formula, symmetry, system, functional, remark, result
amorphous SiO₂ surface bearing 4.1 OH per square nanometre, -, "etch step (*O)2SiF2 + HF(g) + HF(g) → (*O)SiF3 + *OH + HF(g) (HF breaking the Si-O back bond, with a second HF as the proton's relay), reactant-state bonds at one Si centre: r(Si–F) = 1.58/1.58 Å, r(Si–O) = 1.59/1.61 Å, cell area = 1.45 nm²", r2SCAN+rVV10, "not checked against measurements; one patch of a glass that a learned potential made; one site of one small amorphous model; the reference surface relaxed to a lower form; the surface is metastable, as it has a lower form", "co-adsorption energy of both molecules before reaction (negative if bound) -1.13 eV; reaction energy (from the separated reactants to the separated products) -0.31 eV; reaction energy (from the separated reactants to the separated products, at the best site found) -0.53 eV; reaction energy (from the separated reactants to the adsorbed products, before desorption) -1.05 eV"
amorphous Si₃N₄ surface terminated with 4.3 NH₂ and 4.3 NH per nm², -, "etch step (*N)3SiF + HF(g) + NH3(g) → (*N)2SiF2 + *NH + NH3(g) (HF breaking the Si-N back bond, with NH3 as the proton's relay), Si site, starting coordination 1 F (1.61 Å) + 3 N (1.74, 1.74, 1.75 Å), rupture of the 1.74 Å bond, lateral cell area 1.16 nm²", r2SCAN+rVV10, "not checked against measurements; its edge-sharing tetrahedra may be unusually reactive; one patch of a glass that a learned potential made; one site of one small amorphous model; the surface is metastable, as it has a lower form", "reaction energy (from the separated reactants to the separated products) -1.23 eV; reaction energy (from the separated reactants to the adsorbed products, before desorption) -1.49 eV; desorption energy of the gaseous product 0.26 eV"
gas-phase abstraction Ru(CH2CHCHCH2)(PhEt) + OH → Ru(cyclo[C(CH2CH2)CHCHCHCHCH])(CH2CHCHCH2) + H2O, -, PhEt: ethylbenzene, ωB97M-V//ωB97X-D3(BJ), -, Eckart tunneling factor at the highest transition state (100 °C) 1; Eckart tunneling factor at the highest transition state (200 °C) 1; Eckart tunneling factor at the highest transition state (300 °C) 1; Eckart tunneling factor at the highest transition state (400 °C) 1
amorphous InGaZnO_x (In/Ga/Zn molar ratio 2/3/1), -, "Zn atom (bonded to 4 O; 3.35 Å from the defect) at an O vacancy holding two H (charge +2; as one H on metal and a hydroxyl; the missing O was bonded to 1 In and 2 Ga; nearest metals Ga at 2.0 Å, In at 2.0 Å, Ga at 2.5 Å, Zn at 3.5 Å and Ga at 3.5 Å)", r2SCAN meta-GGA, "not checked against measurements; a learned potential made the glass; without the cell's charged background, about 0.2 eV higher per unit of positive charge; with the core hole its sign may differ", initial-state Zn 1s binding-energy shift (relative to its element's mean in the defect-free film) -0.06 eV; initial-state Zn 1s binding-energy shift (relative to the same atom without the defect) 0.02 eV
a free-standing (112) film of 6 cation layers cut from anatase (I41/amd) TiO2, -, with 3 H2O taken up on each face per 29 Å² cell, r2SCAN+rVV10, not checked against measurements; some molecules are loosely bound and turn easily; sensitive to the arrangement of H; the k-mesh can miss a band edge, "electron affinity (from the bulk band edge, mean of both faces) 4.53 eV"
niobium metal, "Im3̄m, No. 229", "(112) CTB, 2% biaxial in-plane compression, following lateral sliding out of the ideal configuration", r2SCAN meta-GGA, rough, expansion normal to the fault 0.01 Å
Ru(PF3)3 adsorbed on Ru/Si-terminated CsCl-type RuSi(110), -, -, r2SCAN+rVV10//rev-vdW-DF2, the same calculation in rev-vdW-DF2 missed its lab check, "formation energy (against Ru(s), HF(g), PH3(g) and H2(g)) -8.60 eV"
the second transition state in the aqueous cleavage of the Si-N bond of Si(OH)3-N(CH3)2 (a cluster model of SiCN) by HF, -, "3 further explicit waters, etchant at 1 mol/L, associative path; at this point: Si-N breaks and H transfer", B3LYP-D4/C-PCM, -, Si-N distance (bond to the leaving group) 2.822 Å; magnitude of the imaginary frequency 74 cm-1